Calculated properties

compound & symmetry & case & functional & remark & instantaneous on-site magnetic moment along a single axis from dynamical mean-field theory applied to the frontier bands [μ_B] \\
\hline
Ru₁₂Er₂Sr₃O₃₆ & P3̄m1, No. 164 & bands: r2scan, kelvin: 600 & r²SCAN+DMFT on the frontier bands at 600 K & 4f moments left out & 2.93 \\
cubic perovskite MoBaO₃ & Pm3̄m, No. 221 & u: 4.6, j: 0.46, bands: r2scan, kelvin: 600 & r²SCAN+DMFT on the frontier bands at 600 K with U = 4.6 eV and J = 0.46 eV & - & 1.67 \\